DFT results

At the r2SCAN level, cleavage fracture on (0001) planes in rhombohedral Ge1 Te1 (No. 160) (polar rhombohedral structure, cut between atomic planes 2.24 Å apart, with Ge outermost on one side and Te on the other) (remark: may depend on the slab's thickness) shows a rigid separation energy (rigidly separated, far apart) of 0.555 J/m².

According to r2SCAN, (101̄0) cleavage through a layer of substitutional Ge on Al sites in hexagonal Al1 N1 (No. 186) (wurtzite, 1.62 Ge atoms/nm² (1 per 4 primitive surface cells), charge-neutral supercell, cleaved across an interlayer spacing of 1.79 Å, both faces terminated by Al and N) has a rigid separation energy (rigidly separated, far apart) of 5.270 J/m².

At the r2SCAN level, cleavage through a sheet of Ru on Mo sites in the (100) plane of Mo (Im-3m) (2.52 Ru per nm² or 1 per 4 primitive cells of the plane, neutral cell, cut between atomic planes 1.58 Å apart) (remark: r2SCAN probably overstates the clean faces' magnetism) shows a rigid separation energy (rigidly separated, far apart) of 7.099 J/m².

At the r2SCAN+rVV10 level, cleavage fracture on (0001) planes in hexagonal Ga1 Se1 (No. 194) (β-GaS-type structure, cleaved across a 3.31 Å interplanar gap, Se-terminated on both faces) shows a rigid separation energy (at a rigid opening of 1.4 Å) of 0.125 J/m², a rigid separation energy (at a rigid opening of 1.9 Å) of 0.159 J/m², a rigid separation energy (at a rigid opening of 2.6 Å) of 0.189 J/m², a rigid separation energy (at a rigid opening of 3.6 Å) of 0.213 J/m² and a rigid separation energy (rigidly separated, far apart) of 0.243 J/m².